## CoFe3Li4O8 (C2/m), neutral O vacancy defect (VO) (site 2 of 3), 32-atom cell, from the pure elements
PBEsol results
remark: doubtful: the cells may be in different spin or electronic states, so their differences needn't come from the stated change
energy of formation: 3.3 eV

## In2MgPo4 (I-42m), (101) face, 11.4 Å film
HISS results
calculated smallest valence-to-conduction band gap at the same k-point: 1.361 eV

## Al2HfV (P4/mmm)
PBEsol results
electronic DOS in a window of about ±0.4 eV centered on the Fermi energy: 0.795 states/eV per atom

## Au4CuMg2Sn (R-3m), neutral Au vacancy defect (VAu) (14-fold site), 32-atom cell, from the pure elements
r²SCAN+SOC results
energy of formation: 0.1 eV

## AlCaZn (C2/m), Mg on the Zn site (MgZn), 1 in 12
r2SCAN results
ΔE_sub: 0.4 eV

## In3RhSn2Sr3 (P-62m), (10-10) face, 6.7 Å film
HISS results
remark: doubtful: it includes the strain energy of another functional's geometry
surface energy γ: 0.8 J/m2

## NiSiSr (P2_13), (110) face, 8.8 Å film
HSE06 results
electronic DOS in a window of about ±0.2 eV centered on the Fermi energy: 0.325 states/eV per atom

## ordered Pd3Se0.5S0.5 (Amm2)
PBEsol results
electronic DOS in a window of about ±0.4 eV centered on the Fermi energy: 0.566 states/eV per atom

## GaTi3 (Pm-3m), (111) face, 11.5 Å film
HISS results
remark: doubtful: it includes the strain energy of another functional's geometry
surface energy γ: 2.1 J/m2

## tetragonal Na3S4Sb (P-42_1c)
PBEsol results
formation energy from the elements: -0.8 eV/atom

## ordered Cs0.5Rb1.5ZnSn (Pm), Al on the Zn site (AlZn), 1 in 8
r²SCAN+D3(BJ)-ATM results
net spin magnetisation per cell: 1 μB
largest on-site spin moment: 0.119 μB

## ordered Zr0.5Ti0.5MoC2 (P-1)
r2SCAN results
a: 3.105 angstrom
b lattice parameter: 5.434 angstrom
c lattice constant: 5.468 angstrom

## InP, (100) film, about 14 Å thick
PBEsol results
a: 4.163 angstrom
b lattice parameter: 7.174 angstrom
average nearest-neighbor distance: 2.509 angstrom
thickness between the outermost atoms: 12.15 angstrom

## NbCoGe (F-43m)
OFR2 results
average volume per atom: 15 Å³ per atom

## Ba5MgSr4 (P4/mmm), (110) face, 9.2 Å film
LDA results
remark: doubtful
electronic DOS in a window of about ±0.2 eV centered on the Fermi energy: 1.012 states/eV per atom

## CCaNNi (P4/nmm), (100) face, 6.8 Å film
HSE06 results
calculated bandgap: 0.0 eV

## Nb2VS6 (P-31m)
PBEsol results
remark: doubtful: it includes the strain energy of another functional's geometry
formation energy from the elements: -1.0 eV/atom

## Hg2Se2TeZn (P1)
r2SCAN results
calculated bandgap: 0.0 eV

## CaCo4LaP4 (P4/mmm), neutral La-on-Co antisite (LaCo), 40-atom cell
r2SCAN results
electronic DOS in a window of about ±0.4 eV centered on the Fermi energy: 0.503 states/eV per atom
degree of spin polarisation around EF: 9.09 %
net spin magnetisation per cell: 9.69 μB
largest on-site spin moment: 1.051 μB

## GeMgP2 (I-42d)
PBEsol results
calculated largest spacing between adjacent energy levels near the Fermi level: 1.284 eV
calculated occupied-unoccupied gap: 1.284 eV
experiment: GeMgP2 (sphalerite, F-43m): band gap 2.0 eV

## Sc3Rh4Cu (R-3m), neutral Sc-on-Rh antisite (14-fold site), 32-atom cell, from the pure elements
r²SCAN+SOC results
remark: doubtful: it includes the strain energy of another functional's geometry
energy of formation: 1.8 eV

## Ca8BiSb5 (I-4), In substituting for Sb (site 1 of 2), 1 in 10
r2SCAN results
electronic DOS in a window of about ±0.4 eV centered on the Fermi energy: 0.251 states/eV per atom

## InSe3Y (P3m1), two-dimensional structure, 1 layer
rVV10 results
formation energy from the elements: -1.1 eV/atom

## C3HfNb2 (P-3m1), (10-10) face, 8.3 Å film
r2SCAN results
surface energy γ: 3.7 J/m2

## Ag4CdGe2S7 (Cc), Te on the S site (TeS) (site 6 of 7), 1 in 14
PET-OMat-S (machine-learned potential) results
ΔE_sub: 0.5 eV

## Cd4HgSeTe4 (Imm2), (100) surface, 9.1 Å film
HSE12 results
calculated smallest valence-to-conduction band gap at the same k-point: 2.208 eV

## Au2Pt (P-3m1), (10-11) face, 11.6 Å film
PET-OMat-S (machine-learned potential) results
surface energy γ: 1.2 J/m2

## AgMn2Pd6 (C2/m), (001) face, 7.8 Å film
r2SCAN results
remark: not the ground state
surface energy γ: 1.9 J/m2

## ordered In0.5Al0.5As (P3m1), (11-20) face, 16.6 Å film
HLE16 results
ionization energy: 6.2 eV

## Rb2MgMnF6 (P4/mmm)
HSE06 results
remark: not the ground state
largest on-site spin moment: 4.232 μB

## plumboselite (O5Pb3Se), two-dimensional structure, 1 layer
HSE06 results
calculated smallest valence-to-conduction band gap at the same k-point: 4.115 eV

## Pb4CdTe5 (C2/m), (100) surface, 11.6 Å film
HSE06 results
average nearest-neighbor distance: 2.973 angstrom
extent of the slab's atomic coordinates along the surface normal: 11.05 angstrom
shortest interatomic distance: 2.757 angstrom